Computed values

With r2SCAN with HSE06 band edges, we obtain for a vacant Ga site in Zr₂Pt₂GaBi in I4̄2d (remark: further charges may be stable) a zero-phonon energy for hole capture at a centre of charge -1 of 0.72 eV, a lattice relaxation energy for hole capture by the -1 charge state of 0.06 eV, a luminescence band maximum for radiative capture of a hole by the defect with charge -1 of 0.65 eV and an emission FWHM at 300 K for hole capture in charge state -1 of 0.13 eV.